Calculated properties

CaEuCl4 (space group Cmmm) by r²SCAN+rVV10 => calculated direct band gap 1.34 eV
Ba5Fe3F19 (space group I4/m) by HSE06 => calculated direct band gap 4.71 eV
ordered SrTe0.25Se0.75 (space group P2/c) by HSE06 => calculated direct band gap 2.78 eV, calculated band gap including spin-orbit coupling 2.59 eV, calculated lowest direct energy gap with spin–orbit effects 2.59 eV
C14H10N4O3 (space group P-1) by HSE06 => calculated direct band gap 2.36 eV, calculated band gap including spin-orbit coupling 2.24 eV
C3BiH9 (space group P-1) by r²SCAN+rVV10 => calculated direct band gap 4.02 eV, calculated band gap including spin-orbit coupling 3.83 eV
Tl2PbHgCl6 (space group R3) by HSE06 => calculated direct band gap 3.39 eV, calculated band gap including spin-orbit coupling 2.61 eV, calculated lowest direct energy gap with spin–orbit effects 3.23 eV
EuFeP2O7 (space group P-1) by HSE06 => calculated direct band gap 2.26 eV
Na2Mn2(C2O4)3·2H2O (space group P21/c) by HSE06 => calculated direct band gap 4.06 eV